Within r2SCAN+rVV10, a surface Ru atom (bonded to H and 9 Ru, and to C of the adsorbate; 0.1 Å above the adsorbate-free surface's top heavy atom) beside reacted HCOOH (split into CHO2 (on Ru) and H (on Ru)) on bare Ru(0001) slab (θ = 0.99 nm⁻²) (remark: other products may be lower) is found to have an interatomic distance between bonded Ru and H atoms of 1.84 Å, a length of the shortest ruthenium–ruthenium bond of 2.65 Å, a longest Ru-Ru bond distance of 2.78 Å and a substrate–adsorbate bond distance d(Ru–C) of 2.03 Å.
Within r2SCAN+rVV10, a surface Ru atom (bonded to H, 6 Al and 4 Ru; 0.1 Å above the adsorbate-free surface's top heavy atom; one of 2 alike) beside reacted BuSH (split into C4H9S (on Ru) and H (on Ru)) on clean RuAl(110) surface (θ = 1.00 nm⁻²) (remark: other products may be lower) is found to have an interatomic distance between bonded Ru and H atoms of 1.84 Å, a shortest Ru-Al bond distance of 2.57 Å, a longest Ru–Al bond length of 2.62 Å, a length of the shortest ruthenium–ruthenium bond of 2.97 Å and a longest Ru-Ru bond distance of 3.04 Å.